DFT results

DFT-HSE06 gives the (010) surface of Al5P4As in Cm (5.8 Å film) a CBM depth below vacuum of 4.96 eV.

vdW-DF2 gives Pd₁₃Te₃ in Fd-3m (remark: doubtful: it includes the strain energy of another functional's geometry) an enthalpy of formation of 0.03 eV/atom.